Calculated properties

Within r2SCAN+rVV10, BiNbSb₂Te₆ in P312 is found to have a V/N of 31.9 Å^3/atom.